First-principles data

3C-SiC (F-43m) with Ga on 1.56% of the C sites (7.6×10²⁰ cm⁻³), periodic array of neutral dopants, at the undoped r2SCAN lattice, no spin-orbit coupling by r2SCAN (remark: not checked against measurements) → calculated mean energy of the minority-spin Ga p level in the gap (above the valence band edge) 1.15 eV, calculated bottom of the minority-spin Ga p level in the gap (above the valence band edge) 0.80 eV, calculated top of the minority-spin Ga p level in the gap (above the valence band edge) 1.41 eV, filling of the minority-spin Ga p level in the gap 67 %, share on Ga of the minority-spin Ga p level in the gap 30 %
3C-SiC (F-43m) with Ga on 3.12% of the C sites (1.5×10²¹ cm⁻³), periodic array of neutral dopants, at the undoped r2SCAN lattice, no spin-orbit coupling by r2SCAN (remark: not checked against measurements; the valence band edge is ill-defined) → calculated mean energy of the minority-spin Ga p level in the gap (above the valence band edge) 1.02 eV, calculated bottom of the minority-spin Ga p level in the gap (above the valence band edge) 0.69 eV, calculated top of the minority-spin Ga p level in the gap (above the valence band edge) 1.28 eV, filling of the minority-spin Ga p level in the gap 67 %, share on Ga of the minority-spin Ga p level in the gap 30 %
3C-SiC (F-43m) with Ga on 0.926% of the C sites (4.5×10²⁰ cm⁻³), periodic array of neutral dopants, at the undoped r2SCAN lattice, no spin-orbit coupling by LAK on r2SCAN geometries (remark: not checked against measurements) → calculated mean energy of the minority-spin Ga p level in the gap (above the valence band edge) 1.17 eV, calculated bottom of the minority-spin Ga p level in the gap (above the valence band edge) 1.13 eV, calculated top of the minority-spin Ga p level in the gap (above the valence band edge) 1.21 eV, filling of the minority-spin Ga p level in the gap 67 %, share on Ga of the minority-spin Ga p level in the gap 30 %